DFT results

| formula | case | method | mean bond length from W to the ligand's phenolic O [Å] | mean bond length from W to oxo [Å] | mean bond length from W to hydroxide [Å] | mean bond length from W to water [Å] | number of hydrogen bonds donated to the outer waters | number of hydrogen bonds accepted from the outer waters |
|---|---|---|---|---|---|---|---|---|
| aqueous [WO(C$_6$H$_4$O$_2$)(OH)$_2$(H$_2$O)] complex | octahedral, singlet, ligand bound by 2 phenolic O; ligand, in any protonation state: catecholate | B3LYP-D4/C-PCM with 12 explicit outer waters | 2.022 | 1.727 | 1.870 | 2.311 | 4 | 4 |